DFT results

| crystal | symmetry | case | functional | work function [eV] |
|---|---|---|---|---|
| Pd5Au | Cmmm | (100) surface, 7.8 Å film | DFT-PBEsol | 5.29 |